Simulation summary

Cd4TeSeS2 (I-42m)
functional: HSE06 hybrid DFT
κ_L along a at 300 K (HSE06, BTE): 6.66 W/m·K
κ_lat along the b axis at 300 K from the phonon Boltzmann equation in HSE06: 6.66 W/m·K
phonon thermal conductivity along c at 300 K from Boltzmann transport calculations with the HSE06 hybrid functional: 6.00 W/m·K
Λ_50 at 300 K (phonon BTE, HSE06): 234.2 nm
mean lattice contribution to the thermal conductivity at 300 K with all elements monoisotopic (Boltzmann equation, HSE06): 6.54 W/m·K
HSE06-BTE ratio of four-phonon to total scattering for heat-conducting modes at T = 300 K: 23.8 %

Mg6TiO8 (Fm-3m)
functional: HSE06 hybrid DFT
κ_L along a at 300 K (HSE06, BTE): 11.57 W/m·K
κ_lat along the b axis at 300 K from the phonon Boltzmann equation in HSE06: 11.57 W/m·K
phonon thermal conductivity along c at 300 K from Boltzmann transport calculations with the HSE06 hybrid functional: 11.57 W/m·K
Λ_50 at 300 K (phonon BTE, HSE06): 40.8 nm
mean lattice contribution to the thermal conductivity at 300 K with all elements monoisotopic (Boltzmann equation, HSE06): 11.82 W/m·K
HSE06-BTE ratio of four-phonon to total scattering for heat-conducting modes at T = 300 K: 4.4 %

Ga3O3N (R-3m)
functional: HSE06 hybrid DFT
κ_L along a at 300 K (HSE06, BTE): 14.28 W/m·K
κ_lat along the b axis at 300 K from the phonon Boltzmann equation in HSE06: 14.28 W/m·K
phonon thermal conductivity along c at 300 K from Boltzmann transport calculations with the HSE06 hybrid functional: 14.49 W/m·K
Λ_50 at 300 K (phonon BTE, HSE06): 119.9 nm
mean lattice contribution to the thermal conductivity at 300 K with all elements monoisotopic (Boltzmann equation, HSE06): 14.46 W/m·K
HSE06-BTE ratio of four-phonon to total scattering for heat-conducting modes at T = 300 K: 9.0 %

SrFeN2 (P-1)
functional: HSE06 hybrid DFT
remark: without scattering by spins
κ_L along a at 300 K (HSE06, BTE): 2.43 W/m·K
κ_lat along the b axis at 300 K from the phonon Boltzmann equation in HSE06: 2.75 W/m·K
phonon thermal conductivity along c at 300 K from Boltzmann transport calculations with the HSE06 hybrid functional: 3.13 W/m·K
mean lattice contribution to the thermal conductivity at 300 K with all elements monoisotopic (Boltzmann equation, HSE06): 2.72 W/m·K
phonon thermal conductivity in the direction of highest conductivity at 300 K from HSE06 Boltzmann transport calculations: 3.20 W/m·K

YWB4 (Pbam)
functional: HSE06 hybrid DFT
κ_L along a at 300 K (HSE06, BTE): 42.89 W/m·K
κ_lat along the b axis at 300 K from the phonon Boltzmann equation in HSE06: 38.66 W/m·K
phonon thermal conductivity along c at 300 K from Boltzmann transport calculations with the HSE06 hybrid functional: 61.47 W/m·K
Λ_50 at 300 K (phonon BTE, HSE06): 273.9 nm
mean lattice contribution to the thermal conductivity at 300 K with all elements monoisotopic (Boltzmann equation, HSE06): 50.55 W/m·K
HSE06-BTE ratio of four-phonon to total scattering for heat-conducting modes at T = 300 K: 1.5 %

Ag2CdGeTe4 (I-4)
functional: HSE06 hybrid DFT
κ_L along a at 300 K (HSE06, BTE): 1.24 W/m·K
κ_lat along the b axis at 300 K from the phonon Boltzmann equation in HSE06: 1.24 W/m·K
phonon thermal conductivity along c at 300 K from Boltzmann transport calculations with the HSE06 hybrid functional: 1.30 W/m·K
Λ_50 at 300 K (phonon BTE, HSE06): 80.1 nm
mean lattice contribution to the thermal conductivity at 300 K with all elements monoisotopic (Boltzmann equation, HSE06): 1.27 W/m·K
HSE06-BTE ratio of four-phonon to total scattering for heat-conducting modes at T = 300 K: 24.5 %

SrI4 (P-1)
functional: HSE06 hybrid DFT
κ_L along a at 300 K (HSE06, BTE): 0.39 W/m·K
κ_lat along the b axis at 300 K from the phonon Boltzmann equation in HSE06: 0.30 W/m·K
phonon thermal conductivity along c at 300 K from Boltzmann transport calculations with the HSE06 hybrid functional: 0.25 W/m·K
Λ_50 at 300 K (phonon BTE, HSE06): 7.6 nm
mean lattice contribution to the thermal conductivity at 300 K with all elements monoisotopic (Boltzmann equation, HSE06): 0.33 W/m·K
HSE06-BTE ratio of four-phonon to total scattering for heat-conducting modes at T = 300 K: 16.8 %

perovskite calcium stannate
functional: HSE06 hybrid DFT
κ_L along a at 300 K (HSE06, BTE): 6.34 W/m·K
κ_lat along the b axis at 300 K from the phonon Boltzmann equation in HSE06: 6.92 W/m·K
phonon thermal conductivity along c at 300 K from Boltzmann transport calculations with the HSE06 hybrid functional: 6.85 W/m·K
Λ_50 at 300 K (phonon BTE, HSE06): 38.5 nm
mean lattice contribution to the thermal conductivity at 300 K with all elements monoisotopic (Boltzmann equation, HSE06): 6.77 W/m·K
HSE06-BTE ratio of four-phonon to total scattering for heat-conducting modes at T = 300 K: 12.8 %
lab value: thermal conductivity = 0.0302 W/(cm K) (317.9 K, specimen density 5.08 g/cm3, 0.57% water absorption, second run), thermal conductivity = 0.0333 W/(cm K) (ceramic, 338.6 K, sample density 5.08 g/cm3, water absorption 0.57%, longitudinal heat flow)